Calculated properties

Crystal	Space group	System	Functional	Mean bond length d_N–Zn from the defect N to its 4 nearest Zn atoms (64-atom host supercell, 1×1×1 k-mesh) [Å]	Total spin moment m_spin [Bohr magnetons]
zinc-blende ZnSe	F-43m	chlorine replacing selenium next to nitrogen replacing selenium, defect charge 0, Cs point symmetry	r²SCAN	1.962	0